r²SCAN+rVV10, with faces that a learned potential relaxed and DFT didn't gives KCa2PdSbO6 in C2/c a formation energy of a 5 nm nanoparticle from MLIP-relaxed slabs (no DFT relaxation) of -2.009 eV per atom.
r²SCAN, with faces that a learned potential relaxed and DFT didn't predicts that Fe4Co2GaBi2 in Cmcm has a formation energy of a 5 nm nanoparticle from MLIP-relaxed slabs (no DFT relaxation) of 0.270 eV per atom.
r²SCAN+rVV10, with faces that a learned potential relaxed and DFT didn't gives ScOF in P42/m a formation energy of a 5 nm nanoparticle from MLIP-relaxed slabs (no DFT relaxation) of -3.968 eV per atom.
r²SCAN, with faces that a learned potential relaxed and DFT didn't gives KBa3TaO6 in R-3c a formation energy of a 5 nm nanoparticle from MLIP-relaxed slabs (no DFT relaxation) of -2.814 eV per atom.
r²SCAN, with faces that a learned potential relaxed and DFT didn't predicts that V7Te in Im-3m has a formation energy of a 5 nm nanoparticle from MLIP-relaxed slabs (no DFT relaxation) of 0.233 eV per atom.
r²SCAN, with faces that a learned potential relaxed and DFT didn't predicts that Bi3AsO6 in P-1 has a formation energy of a 5 nm nanoparticle from MLIP-relaxed slabs (no DFT relaxation) of -1.235 eV per atom.
r²SCAN+rVV10, with faces that a learned potential relaxed and DFT didn't gives Hg3Te2Cl2 in I213 a formation energy of a 5 nm nanoparticle from MLIP-relaxed slabs (no DFT relaxation) of -0.469 eV per atom.
r²SCAN, with faces that a learned potential relaxed and DFT didn't gives BaSe3 in P-421m a formation energy of a 5 nm nanoparticle from MLIP-relaxed slabs (no DFT relaxation) of -1.122 eV per atom.